DFT results

- amorphous SiO2 with 4.1 OH per nm², full inhibitor layer of phenol (bound by phenol + OH* → C6H5O* + H2O), 1.45 nm² cell, 4.1 molecules per nm²: r2SCAN+rVV10 (remark: one patch of a glass that a learned potential made; the slab has a lower form; this layer may not form) absolute energy of the slab's highest occupied level (vs. vacuum) -5.48 eV, E_CBM − E_vac of the slab -1.27 eV
- Pb adatom on a free-standing 1T-PtS2 monolayer with a nearest-neighbour S divacancy across the layer, one vacancy in the top and one in the bottom face: HSE06+rVV10 on r2SCAN+rVV10 geometries (remark: the same calculation in r2SCAN+rVV10 missed its lab check; the empty opening is metastable) E_sheet + E_free atom − E_sheet+atom at the most stable site 4.21 eV, E_TS − E_free atom for penetration through the sheet -2.38 eV
- amorphous In-Zn oxide (In:Zn = 1:5), Zn atom (bonded to 3 O; 2.44 Å from the defect) at interstitial H (charge -1; as a hydroxyl; nearest metals Zn at 2.3 Å, Zn at 2.4 Å, Zn at 2.4 Å, Zn at 2.5 Å and In at 2.8 Å): LAK on r2SCAN geometries (remark: such values missed their lab check; a learned potential made the glass; it may ionize in a larger cell; metals trap two of the electrons, and in HSE06 such forms are almost never as stable as charge +1) ⁶⁷Zn quadrupole coupling constant (C_Q) 47.7 MHz
- dissociation of adsorbed CCHCH2CC into adsorbed CCHCHCC and H on Ru(0001): harmonic transition-state theory on optB88-vdW//rev-vdW-DF2 (remark: the same calculation in rev-vdW-DF2 missed its lab check on barriers) log10 of the forward rate coefficient in s⁻¹ at 200 °C 4.7, log10 of the forward rate coefficient in s⁻¹ at 300 °C 6.1, log10 of the forward rate coefficient in s⁻¹ at 400 °C 7.2, log10 of the backward rate constant in site⁻¹ s⁻¹ at 300 °C and unit coverages 4.1